Formula, Case, Theory, Remark, Result
thermal ALD cycle W(CH₃)₆ → purge → SiH₄ → purge → H₂ → purge for WSi₂ on Si-terminated WSi₂(112) of the tetragonal phase, "doses: 10 Pa for 2 s then 100 Pa for 10 s then 100 Pa for 10 s, with 5 s purges", a mean-field microkinetic model on rev-vdW-DF2 (worse than guessing on published processes), "this model missed its lab check; growth from the precursor alone may be false; the model has no sink for the precursor's carbon, so any that stays limits growth; saturation is unsure, as dense layers rebuild the surface; self-limited growth, with solid C favoured", net Si growth per cycle (400 °C) 3.2 atoms/nm²; net W growth per cycle (400 °C) 1.6 atoms/nm²
"thermal ALD of TiSi2 on Si-terminated C54-TiSi2(111) from TiCpCl3, then SiH4, then H2", "doses: 10 Pa for 2 s then 100 Pa for 10 s then 100 Pa for 10 s, with 5 s purges", a mean-field microkinetic model on rev-vdW-DF2 (worse than guessing on published processes), "this model missed its lab check; the model has no sink for the precursor's carbon, so any that stays limits growth; saturation is unsure, as dense layers rebuild the surface; no growth of TiSi2, with solid SiC favoured; that may be false, as this functional puts deposition too far uphill", net Si growth per cycle (100 °C) 0.00 atoms/nm²; net Ti growth per cycle (100 °C) 0.00 atoms/nm²; net Si growth per cycle (200 °C) 0.00 atoms/nm²; net Ti growth per cycle (200 °C) 0.00 atoms/nm²; net Si growth per cycle (400 °C) 0.011 atoms/nm²; net Ti growth per cycle (400 °C) 0.0053 atoms/nm²
"TaSi₂-on-TaSi₂(101̄2) thermal ALD (Si termination, Ta(N(CH₃)₂)5 first, Si₃H₈ second)", "doses: 10 Pa for 2 s then 100 Pa for 10 s, with 5 s purges", a mean-field microkinetic model on r²SCAN+rVV10//rev-vdW-DF2 (worse than guessing on published processes), "this model missed its lab check; the model has no sink for the precursor's carbon, so any that stays limits growth; saturation is unsure, as dense layers rebuild the surface; no growth of TaSi2, with solid SiC favoured; that may be false, as this functional puts deposition too far uphill; not yet steady", net Si growth per cycle (400 °C) 0.00 atoms/nm²; net Ta growth per cycle (400 °C) 0.00 atoms/nm²